First-principles data

When RhCl(PF3)2(ads) → Rh(PF3)2(ads) + Cl(ads) on Rh(211) at an O precoverage of 7.9 nm⁻² (1.78 nm² cell) is calculated with RPBE//rev-vdW-DF2 (remark: the surface itself rearranges; the layer rearranges into a higher form than its reference, and a lower one may exist; it may split as it lands; the barrier may be far too high, as the path may not begin at the reactant's lowest pose; the saddle has no imaginary mode on a rigid slab), the E_a from the adsorbed reactant is 0.76 eV.

We ran optB88-vdW//rev-vdW-DF2 on the surface reaction Al(Me-amd)Cl2* ⟶ AlCl2* + Me-amd* on an Al-terminated NiAl(100) slab (Me-amd: N,N'-dimethylacetamidinate) (remark: the same calculation in rev-vdW-DF2 missed its lab check) and found that its E_a from the adsorbed reactant is 0.75 eV and its E_a,app (from the gas-phase reactant) is -2.87 eV.